{"formula": "gaseous MgCp(NEt2)⁻", "case": "doublet, anion of: (cyclopentadienyl)(diethylamido)magnesium", "xc": "ωB97X-D3(BJ)", "remark": "the ion is at best metastable", "shortest distance from the central magnesium atom to a ligand carbon atom [Å]": 2.451, "longest Mg–C distance from the central atom to a ligand [Å]": 2.514, "distance between the magnesium and nitrogen atoms [Å]": 1.983, "angle subtended at Mg by the cyclopentadienyl ring centre and the N atom [°]": 126}
{"formula": "cubic yttrium(III) oxide", "case": "pair made of a fluorine atom occupying an oxygen lattice site and a fluorine atom occupying an oxygen lattice site (F_O–F_O), charge +1, spin 1/2, about C1 symmetry, nucleus: F with 4 Y at 2.28 to 2.49 Å, part of the defect, 2.32 Å from the atom with the most spin", "xc": "HSE06", "remark": "this charge is never the stable one", "integrated spin magnetization in the atom's Voronoi volume [electrons]": 0.095, "spin-up minus spin-down s occupation in the atom's PAW sphere [electrons]": 0.002, "site-projected net spin of p character (PAW sphere) [electrons]": 0.010}
{"formula": "reaction MoO2(acac)2* → MoO(acac)2* + O* on Mo(110) precovered with 9.1 CO per nm²", "case": "1.75 nm² cell, acac: acetylacetonate", "xc": "harmonic transition-state theory on RPBE//rev-vdW-DF2", "remark": "the barrier may be too high, as the path starts above the reactants' lowest state; may be too fast, as any rise to the separated fragments isn't counted; the reactant is unbound in this method, so this means little", "log10 of the forward rate constant in s⁻¹ at 200 °C": -1.2, "log10 of the forward rate constant in s⁻¹ at 300 °C": 1.1, "log10 of the forward rate constant in s⁻¹ at 400 °C": 2.7}
{"formula": "bare Ru(10-10) following nitrogen adsorption, 8.7 × 10¹⁴ cm⁻² N added", "case": "reaction 1/2 N2(g) → N(surface), cell area 0.92 nm²", "xc": "r2SCAN+rVV10", "remark": "this method missed its lab check; r2SCAN+rVV10's magnetism here may be an artefact", "coverage-averaged reaction energy, 0 → this coverage [eV]": -0.69, "mean energy change of the reaction on going from 6.5 nm⁻² to this coverage [eV]": -0.59}
{"formula": "gas-phase dissociative ionization e⁻ + NiH(dmamp) → NiH + dmamp⁺ (rearranged) + 2 e⁻", "case": "dmamp: 1-dimethylamino-2-methyl-2-propoxo", "xc": "B2GP-PLYP-D3(BJ)//ωB97X-D3(BJ)", "remark": "not checked against measurements; spin-contaminated", "0 K thermochemical limit for the reaction [eV]": 8.75}
{"formula": "the reaction HN(CH3)2* → N(CH3)2* + H* on Al/Cu-terminated θ-CuAl2(101)", "xc": "harmonic transition-state theory on rev-vdW-DF2", "remark": "this method missed its lab check on barriers", "log10 of the forward rate constant in s⁻¹ at 200 °C": 4.0, "log10 of the forward rate constant in s⁻¹ at 300 °C": 5.6, "log10 of the forward rate constant in s⁻¹ at 400 °C": 6.8, "common logarithm of the rate constant of the back reaction in s⁻¹ per site, at 300 °C and unit coverages": 3.1, "log10 of the reactive sticking coefficient at 300 °C": -1.7}
{"formula": "gaseous Hf(GeH3)(NMe2)3", "case": "name: tris(dimethylamido)(germyl)hafnium", "xc": "PBE0-D3(BJ)//ωB97X-D3(BJ)", "remark": "not checked against measurements", "vertical IE [eV]": 7.71, "adiabatic ionization energy [eV]": 7.35}
{"formula": "α-cristobalite SiO2(101) with 4.9 Cl per nm²", "case": "recoil ejection of SiCl from the surface, kick along the outward normal to the group SiCl as a whole, which has 3 Si-O bonds to the surface and whose Si lies 1.88 Å below the highest atom, 1.63 nm² cell at 0 K", "xc": "r2SCAN molecular dynamics", "remark": "not checked against measurements; a weaker kick already tears the group apart; the threshold for a recoil of one of its atoms alone could be quite different", "minimum recoil kinetic energy needed to escape the surface [eV]": 38.0, "threshold recoil energy normalized to the frozen-atom removal energy": 2.41}
{"formula": "Mg- and Ta-codoped o-HfO2 (Pca2₁), Mg at 3.12% and Ta at 6.25% of the cation sublattice", "case": "cell and ions relaxed to zero stress, single Hf29Ta2MgO64 SQS cell, single-domain state, 1 along the long axis, 3 along P measured from the fluorite phase", "xc": "PBEsol", "remark": "not checked against measurements", "C44 [GPa]": 89, "C55 [GPa]": 89, "C66 [GPa]": 129}
{"formula": "wurtzite gallium(III) nitride", "sg": "P6_3mc", "case": "palladium atom occupying a gallium lattice site (Pd_Ga), charge 0, spin 3/2, about C3v symmetry, nucleus: Ga with 4 N at 1.93 to 1.95 Å, 3.2 Å from the atom with the most spin, mean of 3 alike", "xc": "HSE06", "remark": "the sign means little, as η is near 1", "⁶⁹Ga quadrupolar coupling constant C_Q [MHz]": 4.45, "EFG asymmetry parameter η": 0.95}
{"formula": "ZnF2(110)", "case": "ligand transfer F* + Zn(CH3)2 → CH3* + ZnF(CH3), which hands CH3 to a top Zn atom (originally bonded to 5 F), 1.65 nm² cell", "xc": "transition-state theory on HSE06-D3(BJ)//r2SCAN+rVV10", "remark": "r2SCAN+rVV10 missed its lab check on barriers; the products lie above the transition state", "log10 of the rate constant (s⁻¹) from the adsorbed state at 150 °C": 9.9, "log10 of the rate constant (s⁻¹) from the adsorbed state at 250 °C": 10.3, "log10 of the rate constant (s⁻¹) from the adsorbed state at 350 °C": 10.6}
{"formula": "reaction NiCp2* → Ni(Cp)* + (Cp)* on Ni/Si-terminated NiSi(111) precovered with 7.8 Ni per nm²", "case": "A = 1.54 nm²", "xc": "RPBE//rev-vdW-DF2", "remark": "it binds differently on the clean surface; the clean surface's value is doubtful; the top lies below the separated reactants or products", "E_TS(covered) − E_TS(clean), both relative to the gas phase [eV]": -1.95}